Simulation summary

| compound | symmetry | case | functional | result |
|---|---|---|---|---|
| ZnCd2MgS4 | P3m1, No. 156 | - | PET-OMAD-S (machine-learned potential) | bulk modulus B 62 GPa |
| (001)-oriented B1 rubidium fluoride surface | - | 16.8 Å slab | DFT (PBEsol) | E_vac − E_CBM 0.72 eV |